| compound | space group | case | functional | orientationally averaged κ_ph at T = 300 K from the BTE with MLIP force constants [W m⁻¹ K⁻¹] | phonon thermal conductivity in the direction of highest conductivity at 300 K from Boltzmann transport calculations with an ML potential [W m⁻¹ K⁻¹] | phonon thermal conductivity κ_ph in the direction where it is lowest, from the Boltzmann equation with an ML potential at 300 K [W m⁻¹ K⁻¹] | anisotropy factor κ_lat(max)/κ_lat(min) at T = 300 K from the BTE with MLIP force constants | directionally averaged lattice thermal conductivity κ_L of the isotopically pure crystal at 300 K from the phonon BTE with an ML potential [W m⁻¹ K⁻¹] | mean relative phonon linewidth at 300 K (BTE, machine-learning potential) [%] |
|---|---|---|---|---|---|---|---|---|---|
| Be3WN4 | P-43m, cubic | temperature: 300 | Boltzmann equation in PET-MAD, on a structure that the potential relaxed and DFT didn't | 57.96 | 57.96 | 57.96 | 1.00 | 59.98 | 0.4 |